Computed values

the sulfur(13-41) surface in R-3 was studied in r2SCAN+D4, where its surface energy equals 0.16 J/m2.

Within r2SCAN meta-GGA, the Ir6SrBaNaKGe6(001) surface in Pmm2 is found to have a surface energy of 0.15 J/m2.

Within r2SCAN meta-GGA, the ZnHgBe4P4(102) surface in P-4m2 is found to have a surface energy of 0.46 J/m2.

the Fe5LaP3(041) surface in Cmcm was studied in r2SCAN meta-GGA, where its surface energy equals 1.47 J/m2.